Computed values

* low-density amorphous InGaZnO₄ (5.53 g/cm³), Ga atom (bonded to 4 O; 3.52 Å from the defect) at an O vacancy holding one H (charge +1; as H on metal; the missing O was bonded to 3 In and 1 Ga; nearest metals Ga at 1.9 Å, In at 2.5 Å, In at 2.5 Å, In at 2.6 Å and Ga at 3.3 Å): r²SCAN (remark: not checked against measurements; a learned potential made the glass; without the cell's charged background, about 0.2 eV higher per unit of positive charge; with the core hole its sign may differ) Ga 1s BE shift (initial state only) vs. mean Ga BE of the defect-free film -0.32 eV, defect-induced initial-state shift in the Ga 1s binding energy of the same atom 0.01 eV